DFT results

Within MACE-MPA-0+D3(BJ) (machine-learned potential), gallium(II) sulfide in R-3m (uniaxially strained by -1% along [11-20]) is found to have an energy relative to the unstrained cell of 0.714 meV/atom and a uniaxial stress, positive in tension of -1.046 GPa.